Computed values

Crystal & Space group & System & Theory & Remark & Result \\
\hline
CoCuAl & - & film, in (100) orientation,, about 7 Å thick & GGA-PBE & doubtful & E$_{vac}$ − E$_{F}$ 4.32 eV \\
Ge$_{9}$SnSi$_{2}$ & Cm & - & DFT-LDA & - & density ρ 5.089 g/cm³; nearest-neighbor distance averaged over all atoms 2.414 angstrom; a 6.919 angstrom; cell parameter along the b axis 11.99 angstrom; cell length c 6.913 angstrom; β (conventional cell) 109.5 ° \\
ordered NbS$_{0.5}$Se$_{1.5}$ & P3m1 & neutral boron at an interstitial site ($\mathrm{B_{i}}$), 24-atom cell & r2SCAN+rVV10 & doubtful & density of states within about 0.4 eV of the Fermi energy 0.435 states/eV per atom \\
MgCd4S4Te & I-4m2 & (100) surface, 8.6 Å film & HSE & - & calculated E$_{gap}$ 1.95 eV \\
NaGaSi$_{2}$O$_{6}$ clinopyroxene & - & - & GGA-PBE & - & avg. distance from Ga to its 6 NNs 2.023 angstrom \\
α-molybdenum trichloride & C2/m & - & rVV10 & - & largest local magnetic moment (spin contribution) 1.260 μB \\
Sb3AsN4 & - & sheet & PET-OMat-S (machine-learned potential) & - & E$_{mix}$ (reference: AsN and SbN sheets of the same type) 6.685 meV/atom \\
thortveitite-type cadmium pyroarsenate & - & (110)-oriented surface, 5.6 Å film & GGA-PBE & - & IP 7.43 eV \\
ScGaAl$_{2}$Se$_{6}$ & R3 & neutral xenon at an interstitial site ($\mathrm{Xe_{i}}$), 40-atom cell & HSE & - & calculated largest energy gap near the Fermi level 1.136 eV; calculated gap between the highest occupied and lowest unoccupied levels 1.136 eV \\
CuZnSe2 & R3m & - & PW91 & - & density of states within about 0.2 eV of the Fermi energy 0.479 states/eV per atom; mean Fermi velocity ⟨v$_{F}$⟩ 4.539 10⁵ m/s \\
Ag2In5 & C2/m & (100) surface, 10.0 Å film & r²SCAN & doubtful: the cells may differ in a second way, such as a distortion that only some of them made, so their differences needn't come from the stated change & surface energy per unit area 0.43 J/m² \\
ZrSnS4 & P2/m & sheet, 4 layers & HSE & - & IP 7.04 eV \\
CdCuSe2 & R3m & (11-20) surface, 4.0 Å film & GGA-PBE & doubtful: it includes the strain energy of another functional's geometry & surface energy per unit area 0.22 J/m² \\
rock-salt germanium telluride & - & (100)-oriented surface, 12.0 Å film & GGA-PBEsol & - & nearest-neighbor distance averaged over all atoms 2.750 angstrom; film thickness (nucleus to nucleus) 9.009 angstrom; minimum atomic pair distance r$_{min}$ 2.735 angstrom \\
ordered AlAs$_{0.5}$Sb$_{0.5}$ & R3m & (11$\bar{2}$0)-oriented surface, 8.5 Å film & LAK & - & electron affinity χ 3.94 eV \\
NbMoN$_{2}$ & P$\bar{6}$m2 & (11$\bar{2}$0)-oriented surface, 8.9 Å film & GGA-PBE & - & surface energy per unit area 1.58 J/m² \\
LaPd$_{2}$Ge$_{2}$ & I4/mmm & substitutional gallium impurity at the germanium site (GaGe), 25% Ga & GGA-PBEsol & - & density of states within about 0.4 eV of the Fermi energy 0.630 states/eV per atom \\
Au$_{9}$Cd$_{3}$SnPb$_{2}$ & R3 & - & revPBE & - & density of states within about 0.4 eV of the Fermi energy 0.320 states/eV per atom \\
Sr$_{4}$MgZnN$_{4}$ & Cmmm & - & GGA-PBEsol & doubtful: it relaxed to a cell whose proportions differ from the given one's by over 8% & incompressibility 69 GPa \\
ScNb$_{2}$VB$_{4}$ & Amm2 & (010)-oriented surface, 6.6 Å film & r²SCAN & - & density of states within about 0.2 eV of the Fermi energy 0.615 states/eV per atom \\
BaSr$_{2}$CdFe$_{2}$O$_{6}$ & Cm & - & vdW-DF-cx & - & density of states within about 0.4 eV of the Fermi energy 0.354 states/eV per atom; spin polarization near E$_{F}$ -52.25 %; largest local magnetic moment (spin contribution) 2.778 μB; E$_{mix}$ (ref. Sr$_{3}$CdFe$_{2}$O$_{6}$ and Ba$_{3}$CdFe$_{2}$O$_{6}$, both C2/m) 5.560 meV/atom \\
CdZnIn$_{4}$O$_{8}$ & F$\bar{4}$3m & substitutional nitrogen impurity at the oxygen site (NO) (next to 1 Cd and 3 In), 6.25% N & DFT-LDA & - & calculated largest energy gap near the Fermi level 0.441 eV; calculated gap between the highest occupied and lowest unoccupied levels 0.000 eV \\
Ga2Al3P3As2 & R3m & (11-20) surface, 7.9 Å film & GGA-PBE & - & IP 5.42 eV \\
SnCuO$_{2}$ & P4/nmm & - & GGA-PBEsol & - & a 3.804 angstrom; cell length c 8.727 angstrom; density ρ 5.634 g/cm³; nearest-neighbor distance averaged over all atoms 2.091 angstrom; minimum atomic pair distance r$_{min}$ 1.958 angstrom \\
ordered Al$_{1.5}$Ga$_{0.5}$O$_{3}$ & Cm & substitutional germanium impurity at the aluminum site (GeAl) (site 3 of 3), 1 in 12 & GGA-PBE & - & total spin moment m$_{s}$ of the cell 0.926 μB; largest local magnetic moment (spin contribution) 0.147 μB \\
TiSnS4 & Imma & (110) surface, 7.5 Å film & HSE03 & - & electron affinity χ 5.28 eV \\
Al$_{2}$TaNbO$_{8}$ & Cm & - & GGA-PBEsol & - & hole conductivity effective mass (directional harmonic mean) 2.748 m₀ \\
ordered MoS$_{1.5}$Se$_{0.5}$ & P3m1 & neutral sulfur-on-molybdenum antisite (SMo) (next to 6 S), 24-atom cell & r2SCAN+D3(BJ)-ATM & doubtful: the moment doesn't fit the electron count, so bands are partly filled on this k-mesh & total spin moment m$_{s}$ of the cell 1.125 μB; largest local magnetic moment (spin contribution) 0.169 μB \\
NiAg$_{3}$ & Pm$\bar{3}$m & (111)-oriented surface, 6.9 Å film & GGA-PBE & - & nearest-neighbor distance averaged over all atoms 2.760 angstrom; film thickness (nucleus to nucleus) 4.674 angstrom; minimum atomic pair distance r$_{min}$ 2.697 angstrom \\
Cd$_{3}$SnTe$_{4}$ & P4/mmm & substitutional antimony impurity at the tin site (SbSn), 1 in 4 & r²SCAN & doubtful & density of states within about 0.4 eV of the Fermi energy 0.154 states/eV per atom \\
BiSbTe$_{3}$ & R3m & nanosheet, 1 layer & PET-MAD-S 1.6+D3(BJ) (machine-learned potential) & - & energy of cleavage 0.35 J/m² \\
Zr$_{2}$PtSe$_{2}$S$_{4}$ & - & nanosheet & GGA-PBE & - & electron affinity χ 4.94 eV \\